Computed values

PBEsol run on MnFeCo2 (Immm), (010) surface, 6.1 Å film (remark: doubtful: it includes the strain energy of another functional's geometry) finished: surface energy = 2.9 J/m2
PET-OMAD-S+D3(BJ) (machine-learned potential) run on wurtzite aluminium phosphide, (10-10) slab, thickness t = 10.0 Å finished: surface energy = 1.2 J/m2
PBEsol run on L12 Pt3Fe (Pm-3m), (111) surface, 4.5 Å film (remark: not the ground state) finished: surface energy = 1.9 J/m2
r2SCAN run on Zr2HfN3 (Immm, no. 71), (010) slab, thickness t = 6.8 Å (remark: doubtful: it includes the strain energy of another functional's geometry) finished: surface energy = 1.6 J/m2
PET-OMat-S+D3(BJ) (machine-learned potential) run on alpha-Al2O3 (R-3c), (0001) surface, 6.6 Å film finished: surface energy = 2.0 J/m2 [observed: Al2O3 (R-3c): mean surface energy 1 J/m² (from equilibrium with liquid nickel, sessile drop)]
LDA run on TiMoN2 (P-6m2), (11-20) surface, 7.2 Å film (remark: doubtful: it includes the strain energy of another functional's geometry) finished: surface energy = 3.2 J/m2
PET-OMat-S (machine-learned potential) run on Sn2CuPt (Pnnm, no. 58), (010) slab, thickness t = 14.1 Å finished: surface energy = 0.8 J/m2
PBE run on corundum-type indium(III) oxide, (0001) slab, thickness t = 7.4 Å finished: surface energy = 1.0 J/m2
r2SCAN run on alpha-Pd3Nb, (100) slab, thickness t = 7.8 Å (remark: doubtful: it includes the strain energy of another functional's geometry) finished: surface energy = 2.2 J/m2
RPBE run on Ti2CSi (Pmc21, no. 26), (010) slab, thickness t = 9.4 Å (remark: doubtful: it includes the strain energy of another functional's geometry) finished: surface energy = 1.8 J/m2
Stillinger-Weber (force field) run on HgCd5Se3Te3 (Cm, no. 8), (010) slab, thickness t = 6.7 Å finished: surface energy = 0.7 J/m2
LAK run on TiO2(B) (C2/m), (001) surface, 12.7 Å film (remark: doubtful: it includes the strain energy of another functional's geometry) finished: surface energy = 0.7 J/m2 [observed: TiO2 (rutile, P42/mnm): mean surface energy 2.2 J/m² (surface enthalpy)]
PET-OMat-S (machine-learned potential) run on SnCs2Br2I4 (Imm2, no. 44), (110) slab, thickness t = 13.2 Å finished: surface energy = 0.0 J/m2
r2SCAN run on t-hafnia, (100) slab, thickness t = 5.4 Å (remark: doubtful: it includes the strain energy of another functional's geometry) finished: surface energy = 2.1 J/m2
PBEsol run on NiTiGe (Pnma, no. 62), (010) slab, thickness t = 7.4 Å finished: surface energy = 2.5 J/m2
RPBE run on GeSiO4 (P21/c), (001) surface, 7.1 Å film (remark: doubtful: it includes the strain energy of another functional's geometry) finished: surface energy = 1.0 J/m2